PBEsol+U run on Cu2InGaO4 [R-3m], (1+1) SL finished: electron effective mass m* = 0.34 mₑ